orthorhombic Zr9O10 (Pnma, No. 62); r²SCAN; ρ 6.82 g/cm^3; decomposition energy ΔE_d (compound minus competing phases) 76 meV/atom; energy of cohesion 7.15 eV per atom; density of states at the Fermi level 0.01 per eV per atom
tetragonal Sc6GaBi (P4/mmm, No. 123); r2SCAN+rVV10; mean atomic volume 22 Å³ per atom
Al(100) on top of TiO2(101) [I41/amd]; r2SCAN+rVV10 (remark: this method failed a lab check: work of separation); work of interfacial separation 1.01 J/m²
monolayer PtSe2 on Tl(10-10); r2SCAN+rVV10; energy per unit area to separate the interface into unrelaxed slabs 0.530 J/m²; interlayer distance 2.74 Å; contact work function 3.68 eV; vacuum level change (sheet-covered minus bare surface) 1.00 eV
SrSn2As2(0001) on top of ZnSb(100); r2SCAN+rVV10 (remark: this method failed a lab check: work of separation); work of interfacial separation 0.403 J/m²
orthorhombic lanthanum sulfobromide (Pnma, No. 62); r2SCAN+rVV10; E_form -2.4 eV per atom
NbRh3(100)/PbTe(110), coincidence cell 3; r2SCAN+rVV10 with HSE06 band edges (remark: this method failed a lab check: a barrier's change between two metals on one substrate); hole Schottky barrier 0.578 eV
tetragonal SrBeSiO4 (P4122, No. 91); r²SCAN; ρ 3.89 g/cm^3; decomposition energy ΔE_d (compound minus competing phases) 147 meV/atom; energy of cohesion 6.13 eV per atom
Cc Cu2GeS3(010) on R-3m NaLuS2(10-14); r2SCAN+rVV10; work of interfacial separation 0.733 J/m²; shortest nearest-neighbour distance across the interface 2.35 Å; interface dipole (ID) 1.62 eV
NaCl(100)/ZnTe(110) heterostructure, coincidence cell 2; r2SCAN+rVV10 with HSE06 band edges; band offset VBM(NaCl) − VBM(ZnTe) -2.62 eV; band offset CBM(NaCl) − CBM(ZnTe) 2.03 eV
Co2Si(100) on top of CaTe(100); r2SCAN+rVV10 (remark: this method failed a lab check: work of separation); work of interfacial separation 1.59 J/m²
Al(110) on top of MgGeN2(010), coincidence cell 2; r2SCAN+rVV10 (remark: this method failed a lab check: work of separation); work of interfacial separation 2.04 J/m²
Ca2ZnN2(001)/In2S3(001) heterostructure; r2SCAN+rVV10 with HSE06 band edges; band offset VBM(Ca2ZnN2) − VBM(In2S3) 1.69 eV; band offset CBM(Ca2ZnN2) − CBM(In2S3) 1.35 eV
I41/amd TiO2(101) on R-3m MgB9N(10-11); r2SCAN+rVV10; work of interfacial separation 2.19 J/m²; shortest nearest-neighbour distance across the interface 1.41 Å; interface dipole (ID) 0.721 eV
Fm-3m LiBr(100) on Im-3 IrP3(110), fit 2; r2SCAN+rVV10; work of interfacial separation 0.534 J/m²; shortest nearest-neighbour distance across the interface 2.53 Å; interface dipole (ID) -0.956 eV
TiAl(101) on LaAlO3(11−20) (rhombohedral perovskite structure); r2SCAN+rVV10 (remark: this method failed a lab check: a work of adhesion's change between two substrates); work of separation (WoS) 1.83 J/m²; work of adhesion (lesser of the work of separation and twice the metal surface energy) 1.83 J/m²; angle of contact 96.2 deg
rhombohedral WTe3O12 (R-3, No. 148); DD-RSH-CAM with spin-orbit coupling; calculated bandgap 4.4 eV
ZrRh3(100) on top of MgO(100); r2SCAN+rVV10 (remark: this method failed a lab check: work of separation); work of interfacial separation 1.09 J/m²
CaF2(111)/TlErS2(0001) heterostructure; r2SCAN+rVV10 with HSE06 band edges (remark: 4f levels left out); band offset VBM(CaF2) − VBM(TlErS2) -5.42 eV; band offset CBM(CaF2) − CBM(TlErS2) 2.26 eV
I4/mmm MoSi2(001) on Fm-3m LiCl(100); r2SCAN+rVV10 with HSE06 band edges (remark: this method failed a lab check: a barrier's change between two metals on one substrate); electron Schottky barrier 4.41 eV; hole Schottky barrier 3.49 eV
ScSe(100)/Rb2Se(110); r2SCAN+rVV10 with HSE06 band edges (remark: this method failed a lab check: a barrier's change between two metals on one substrate); electron Schottky barrier 0.168 eV; hole Schottky barrier 2.46 eV
rhombohedral W2Ni3P (R-3m, No. 166); r²SCAN; incompressibility 295 GPa
VN(100) on top of Ag(100); r2SCAN+rVV10; work of interfacial separation 1.50 J/m²; shortest nearest-neighbour distance across the interface 2.38 Å; ΔΦ (VN relative to Ag) -0.527 eV
Cd2SeTe(001) with a Mo overlayer; r²SCAN; areal energy density of the interface 1.52 J/m²
Ti-terminated PbTiO3(100)–Rh(001) interface; r2SCAN+rVV10; interfacial distance 1.72 Å
tetragonal Sr5Cd3Sb3F7 (P4/nmm, No. 129); r2SCAN+rVV10; incompressibility 56 GPa
trigonal Na4AlSi7ON11 (P31, No. 144); HSE; calculated min. direct gap 5.38 eV
ZnCdSe (37.5% Zn)/Zn0.5Mg0.5Se0.8125Te0.1875 interface grown on InP(001); HSE06 + spin-orbit coupling; band offset CBM(Zn0.5Mg0.5Se0.8125Te0.1875) − CBM(Zn0.375Cd0.625Se) 0.787 eV; band offset VBM(Zn0.375Cd0.625Se) − VBM(Zn0.5Mg0.5Se0.8125Te0.1875) 0.102 eV; calculated bandgap of Zn0.375Cd0.625Se 1.62 eV; calculated bandgap of Zn0.5Mg0.5Se0.8125Te0.1875 2.51 eV
NaCl(100)/K2PdCl4(111) heterostructure; r2SCAN+rVV10 with HSE06 band edges; band offset VBM(NaCl) − VBM(K2PdCl4) -0.528 eV; band offset CBM(NaCl) − CBM(K2PdCl4) 3.11 eV
tetragonal CaErIr2 (P4/mmm, No. 123), (1 1 3) slab; r²SCAN; surface energy 1.5 J/m²
baddeleyite-structured HfO2(001)–Ir(001) interface; r2SCAN+rVV10 (remark: this method failed a lab check: a work of adhesion's change between two substrates); work of separation (WoS) 2.08 J/m²; work of adhesion (lesser of the work of separation and twice the metal surface energy) 2.08 J/m²; angle of contact 115 deg
CaAg(010)/BP(110); r2SCAN+rVV10 with HSE06 band edges (remark: this method failed a lab check: a barrier's change between two metals on one substrate); electron Schottky barrier 1.06 eV; hole Schottky barrier 0.893 eV